Calculated properties

Al3Ru2 (I4/mmm, #139), ε_biax = -3% in the (110) plane
functional: r2SCAN
lowest ω_opt(Γ) (< 0 if imaginary): 142.6 cm^-1

GaRaO6I (P312, #149)
functional: r2SCAN
lowest ω_opt(Γ) (< 0 if imaginary): 77.38 cm^-1
ε∞ (isotropic average): 3.211
polarization-averaged long-wavelength refractive index: 1.792